Calculated properties

formula  space group  system  theory  result
Zr2AlSiGe  Imm2  -  HSE06  lowest Γ-point phonon frequency excluding acoustic modes (imaginary reported as negative) 107.8 1/cm
ordered V5In0.5Ga0.5  C2/m  -1% (100) biaxial strain  r2SCAN  lowest Γ-point phonon frequency excluding acoustic modes (imaginary reported as negative) 87.20 1/cm
Ti2PbBaO6  Pmm2  -  PBEsol  lowest Γ-point phonon frequency excluding acoustic modes (imaginary reported as negative) 59.38 1/cm; κl,avg (300 K) 3.611 W/(m K); direction-averaged lattice contribution to the thermal conductivity at room temperature with every element isotopically pure 3.619 W/(m K)
MoMgSe4  C2/c  +3% biaxial strain in (010), no Poisson relaxation  r2SCAN+rVV10  lowest Γ-point phonon frequency excluding acoustic modes (imaginary reported as negative) -34.75 1/cm